Computed values

crystal	symmetry	system	method	average volume per atom [Å³ per atom]
ordered AgAlS0.5Te0.5Se	No. 5	ε_biax = +1% in the (001) plane	PET-OMAD-S (machine-learned potential)	24.7